DFT results

compound	functional	remark	activation barrier from the adsorbed reactant [eV]
dissociation of Ru(cyclo[C(CH₂CH₂)CHCHCHCH])* into Ru* and cyclo[C(CH₂CH₂)CHCHCHCH]* on the Al/Ru-terminated RuAl(110) surface	RPBE//rev-vdW-DF2	the saddle has no imaginary mode on a rigid slab; a much lower path may exist; DFT didn't follow the whole path	1.65